formula; space group; method; remark; enthalpy of mixing ΔH_mix from the Cm end members Au4Pb2P3Sb and Au4Pb2As3Sb [meV per atom]
monoclinic Pb2Au4As2PSb; Cm; PBE; doubtful: the cell and its end members may not have kept one structure; 5.346